DFT results

AgAlTeS in I2_12_12_1, (110) surface by r2SCAN → γ_surf 0.39 J/m2
Sr2RhTaO6 in I4/m, (121) surface by r2SCAN (remark: may be polar) → γ_surf 1.60 J/m2